HSE06-D3(BJ)//r2SCAN+rVV10 run on clean Si(001)-(2×1) with a top layer of P, neutral Bi atom on Si's site, surface cell area 2.36 nm² (remark: r2SCAN+rVV10 missed its lab check; its electronic state is in doubt) finished: layer-9-to-layer-2 segregation energy, negative values favour segregation = -0.96 eV, energy change on moving the atom from the ninth to the third layer, between dimer rows = -0.49 eV, energy change on moving the atom from the ninth to the fourth layer, between dimer rows = -0.29 eV, E_seg, 9th → 4th layer, under a dimer row (negative if favorable) = 0.19 eV, ΔE_seg (L9 → L6), <0 favourable = -0.04 eV
RPBE//r2SCAN+rVV10 run on clean Si(001)-2×1, strained by −1.5% in its plane, neutral N atom on Si's site, 2.29 nm² cell (remark: r2SCAN+rVV10 missed its lab check; includes a rearrangement of the surface; the dopant has lost some of that site's bonds) finished: layer-9-to-layer-2 segregation energy, negative values favour segregation = -0.93 eV
rev-vdW-DF2//r2SCAN+rVV10 run on clean strained Si(001)-(2×1), ε∥ = −3.0%, neutral Al atom on Si's site, surface cell area 2.22 nm² (remark: r2SCAN+rVV10 missed its lab check; includes a rearrangement of the surface; may include the trapping of the dopant's carrier) finished: layer-9-to-layer-2 segregation energy, negative values favour segregation = -0.45 eV, segregation energy from the ninth to the third atomic layer (under a dimer row), negative if favourable = -0.55 eV, E_seg, 9th → 4th layer, under a dimer row (negative if favorable) = -0.06 eV
rev-vdW-DF2//r2SCAN+rVV10 run on clean Si(001)-(2×1) with a top layer of Ge, neutral Bi atom on Si's site, surface cell area 2.36 nm² (remark: r2SCAN+rVV10 missed its lab check; may include the trapping of the dopant's carrier; the reference's carrier lies at the surface, so it depends on that one's depth) finished: layer-9-to-layer-2 segregation energy, negative values favour segregation = -0.92 eV, energy change on moving the atom from the ninth to the third layer, between dimer rows = -0.45 eV, segregation energy from the ninth to the third atomic layer (under a dimer row), negative if favourable = -0.28 eV, energy change on moving the atom from the ninth to the fourth layer, between dimer rows = -0.39 eV, E_seg, 9th → 4th layer, under a dimer row (negative if favorable) = -0.22 eV, ΔE_seg (L9 → L6), <0 favourable = -0.14 eV
r2SCAN+rVV10 run on clean Si(001)-(2×1) with a top layer of As, neutral Te atom on Si's site, surface cell area 2.36 nm² (remark: this method missed its lab check) finished: layer-9-to-layer-2 segregation energy, negative values favour segregation = -0.88 eV, energy change on moving the atom from the ninth to the third layer, between dimer rows = -0.09 eV, E_seg, 9th → 4th layer, under a dimer row (negative if favorable) = 0.23 eV, ΔE_seg (L9 → L6), <0 favourable = -0.01 eV